| formula | space group | case | theory | remark | result |
|---|---|---|---|---|---|
| tetragonal V2MoO6 | P42/mnm, No. 136 | (100) face, slab thickness = 7.0 Å | HSE06 hybrid DFT | doubtful | largest on-site spin moment 1.739 μ_B |
| PdAuSn4 | P4/mmm | Ga substituting for Sn, 1 in 16 | HSE06 hybrid DFT | doubtful: it includes the strain energy of another functional's geometry | substitution energy -0.15 eV |
| tetragonal CaRh2GaGe | I4mm, No. 107 | Cd replacing Ga (Cd_{Ga}), 1/5 substitution | PET-OMAD-S (machine-learned potential) | - | substitution energy 1.57 eV |
| tetragonal ordered CdSe0.5Te0.5 | I-42d, No. 122 | (110) face, slab thickness = 4.4 Å | BLYP | - | ionization potential (IP) 5.42 eV |